Simulation summary

HSE06 + spin-orbit coupling gives p-type transport in monoclinic Li3Ba2TaN4 in #15 a thermopower S with 1e+18 carriers/cm³ at 600 K of 789 uV/K, a thermopower S with 1e+19 carriers/cm³ at 600 K of 591 uV/K, a thermopower S with 1e+20 carriers/cm³ at 600 K of 392 uV/K and a thermopower S with 1e+21 carriers/cm³ at 600 K of 194 uV/K. r²SCAN + spin-orbit coupling gives electrons in K2GeSe3 in P-1 a thermopower S with 1e+18 carriers/cm³ at 600 K of -658 uV/K, a thermopower S with 1e+19 carriers/cm³ at 600 K of -460 uV/K, a thermopower S with 1e+20 carriers/cm³ at 600 K of -264 uV/K and a thermopower S with 1e+21 carriers/cm³ at 600 K of -86 uV/K. r²SCAN + spin-orbit coupling gives mobile electrons in monoclinic Tc2P3 in #12 (remark: The undoped crystal's own electrons and holes change the coefficient by 10 μV/K or more up to 10²¹ per cm³ at 300 K, up to 10²¹ at 600 K and up to 10²¹ at 900 K, and the second set's often at heavier doping and lower temperature too. Those values, of which some even have their sign reversed, hang on the overlap, and on giving electrons and holes the same relaxation time. r2SCAN can close a real gap. HSE06 gives these bands no gap) a thermopower S with 1e+18 carriers/cm³ at 600 K of 8 uV/K, a thermopower S with 1e+19 carriers/cm³ at 600 K of 8 uV/K, a thermopower S with 1e+20 carriers/cm³ at 600 K of 7 uV/K and a thermopower S with 1e+21 carriers/cm³ at 600 K of 4 uV/K. r²SCAN + spin-orbit coupling gives p-type transport in tetragonal SrSiP2 in #122 a thermopower S with 1e+18 carriers/cm³ at 600 K of 491 uV/K, a thermopower S with 1e+19 carriers/cm³ at 600 K of 296 uV/K, a thermopower S with 1e+20 carriers/cm³ at 600 K of 125 uV/K and a thermopower S with 1e+21 carriers/cm³ at 600 K of 51 uV/K. r²SCAN + spin-orbit coupling gives mobile electrons in tetragonal K3PdH5 in #127 a thermopower S with 1e+18 carriers/cm³ at 600 K of -665 uV/K, a thermopower S with 1e+19 carriers/cm³ at 600 K of -467 uV/K, a thermopower S with 1e+20 carriers/cm³ at 600 K of -274 uV/K and a thermopower S with 1e+21 carriers/cm³ at 600 K of -112 uV/K. r²SCAN + spin-orbit coupling gives p-type transport in phenacite-type Ge3N4 a thermopower S with 1e+18 carriers/cm³ at 600 K of 772 uV/K, a thermopower S with 1e+19 carriers/cm³ at 600 K of 574 uV/K, a thermopower S with 1e+20 carriers/cm³ at 600 K of 375 uV/K and a thermopower S with 1e+21 carriers/cm³ at 600 K of 177 uV/K. HSE06 + spin-orbit coupling predicts that mobile electrons in orthorhombic Rb2BeF4 in #62 has a thermopower S with 1e+18 carriers/cm³ at 600 K of -495 uV/K, a thermopower S with 1e+19 carriers/cm³ at 600 K of -299 uV/K and a thermopower S with 1e+20 carriers/cm³ at 600 K of -125 uV/K. r²SCAN + spin-orbit coupling predicts that mobile electrons in monoclinic Y2ScIn3Se6 in #12 (remark: The undoped crystal's own electrons and holes change the coefficient by 10 μV/K or more up to 10¹⁸ per cm³ at 600 K and up to 10¹⁹ at 900 K, and the second set's often at heavier doping and lower temperature too. Those values, of which some even have their sign reversed, hang on the gap, and on giving electrons and holes the same relaxation time. r2SCAN usually makes a gap too narrow. HSE06 gives these bands a gap of 0.95 eV) has a thermopower S with 1e+18 carriers/cm³ at 600 K of -624 uV/K, a thermopower S with 1e+19 carriers/cm³ at 600 K of -526 uV/K, a thermopower S with 1e+20 carriers/cm³ at 600 K of -329 uV/K and a thermopower S with 1e+21 carriers/cm³ at 600 K of -138 uV/K. r²SCAN + spin-orbit coupling predicts that mobile electrons in monoclinic SiAs (remark: The undoped crystal's own electrons and holes change the coefficient by 10 μV/K or more up to 10¹⁸ per cm³ at 900 K, and the second set's often at heavier doping and lower temperature too. Those values hang on the gap, and on giving electrons and holes the same relaxation time. r2SCAN usually makes a gap too narrow. HSE06 gives these bands a gap of 1.51 eV) has a thermopower S with 1e+18 carriers/cm³ at 600 K of -620 uV/K, a thermopower S with 1e+19 carriers/cm³ at 600 K of -424 uV/K, a thermopower S with 1e+20 carriers/cm³ at 600 K of -244 uV/K and a thermopower S with 1e+21 carriers/cm³ at 600 K of -111 uV/K. HSE06 + spin-orbit coupling gives holes in Mo2SeS3 in P3m1 a thermopower S with 1e+18 carriers/cm³ at 600 K of 547 uV/K, a thermopower S with 1e+19 carriers/cm³ at 600 K of 350 uV/K, a thermopower S with 1e+20 carriers/cm³ at 600 K of 164 uV/K and a thermopower S with 1e+21 carriers/cm³ at 600 K of 64 uV/K. HSE06 + spin-orbit coupling gives mobile electrons in orthorhombic LiBr·H2O in #63 a thermopower S with 1e+18 carriers/cm³ at 600 K of -462 uV/K, a thermopower S with 1e+19 carriers/cm³ at 600 K of -268 uV/K and a thermopower S with 1e+20 carriers/cm³ at 600 K of -103 uV/K. r²SCAN + spin-orbit coupling predicts that electrons in Ti(PO4)F in C2/c has a thermopower S with 1e+18 carriers/cm³ at 600 K of -774 uV/K, a thermopower S with 1e+19 carriers/cm³ at 600 K of -576 uV/K, a thermopower S with 1e+20 carriers/cm³ at 600 K of -378 uV/K and a thermopower S with 1e+21 carriers/cm³ at 600 K of -187 uV/K. HSE06 + spin-orbit coupling predicts that mobile electrons in trigonal LaTiSbO6 in #149 has a thermopower S with 1e+18 carriers/cm³ at 600 K of -602 uV/K, a thermopower S with 1e+19 carriers/cm³ at 600 K of -405 uV/K, a thermopower S with 1e+20 carriers/cm³ at 600 K of -216 uV/K and a thermopower S with 1e+21 carriers/cm³ at 600 K of -73 uV/K. r²SCAN + spin-orbit coupling gives p-type transport in tetragonal Mg2AuAlSe4 in #121 a thermopower S with 1e+18 carriers/cm³ at 600 K of 790 uV/K, a thermopower S with 1e+19 carriers/cm³ at 600 K of 592 uV/K, a thermopower S with 1e+20 carriers/cm³ at 600 K of 394 uV/K and a thermopower S with 1e+21 carriers/cm³ at 600 K of 198 uV/K. r²SCAN + spin-orbit coupling gives holes in stannite Cu2CdSiTe4 in I-42m (remark: The undoped crystal's own electrons and holes change the coefficient by 10 μV/K or more up to 10¹⁸ per cm³ at 600 K and up to 10¹⁹ at 900 K, and the second set's often at heavier doping and lower temperature too. Those values hang on the gap, and on giving electrons and holes the same relaxation time. r2SCAN usually makes a gap too narrow. HSE06 gives these bands a gap of 1.10 eV) a thermopower S with 1e+18 carriers/cm³ at 600 K of 522 uV/K, a thermopower S with 1e+19 carriers/cm³ at 600 K of 346 uV/K, a thermopower S with 1e+20 carriers/cm³ at 600 K of 170 uV/K and a thermopower S with 1e+21 carriers/cm³ at 600 K of 71 uV/K. HSE06 + spin-orbit coupling gives electrons in Zn5SeS4 in I-4m2 a thermopower S with 1e+18 carriers/cm³ at 600 K of -371 uV/K, a thermopower S with 1e+19 carriers/cm³ at 600 K of -184 uV/K and a thermopower S with 1e+20 carriers/cm³ at 600 K of -58 uV/K.